Simulation summary

InAl2B2As5 [P1], ordering with P1 symmetry, 50% of pairs unlike
functional: MACE-MPA-0 (machine-learned potential)
energy per atom referenced to the Cm-ordered phase with 37% unlike pairs: 2.544 meV atom⁻¹

MgCd3ZnS3Se2 [P1], ordering with P1 symmetry, 45% of pairs unlike
functional: DFT (PBEsol)
remark: doubtful: it relaxed to a cell whose proportions differ from the given one's by over 8%
energy per atom referenced to the Cm-ordered phase with 37% unlike pairs: -8.664 meV atom⁻¹